Simulation summary

Formula; Space group; System; Method; Remark; Result
Ni4 P4 Ta5; I4/m; -; r2SCAN; -; "a-axis CTE at 300 K 7.1 10⁻⁶/K; b-axis CTE at 300 K 7.1 10⁻⁶/K; linear thermal expansion coefficient along the c axis at 300 K 8.7 10⁻⁶/K"
As3 Cu1 Sn2; Cc; -; r2SCAN+rVV10; may be too low, without LO-TO splitting; frequency of the highest phonon mode 243 cm-1
SrIr2B2; Fddd; holes; r2SCAN + spin-orbit coupling; The undoped crystal's own electrons and holes change the coefficient by 10 μV/K or more up to 10²¹ per cm³ at 300 K, up to 10²¹ at 600 K and up to 10²¹ at 900 K, and the second set's often at heavier doping and lower temperature too. Those values hang on the overlap, and on giving electrons and holes the same relaxation time. r2SCAN can close a real gap. HSE06 gives these bands no gap; "S (900 K, doping 1e+18 cm⁻³) 33 uV/K; S (900 K, doping 1e+19 cm⁻³) 33 uV/K; S (900 K, doping 1e+20 cm⁻³) 35 uV/K; S (900 K, doping 1e+21 cm⁻³) 40 uV/K"
Al4 Ba1 S7; Pmn21; -; r2SCAN; signs depend on the cell's orientation; "piezoelectric coefficient e15 0.21 C/m²; piezoelectric coefficient e24 0.12 C/m²; piezoelectric coefficient e31 0.13 C/m²; piezoelectric coefficient e32 0.16 C/m²; piezoelectric coefficient e33 -0.36 C/m²"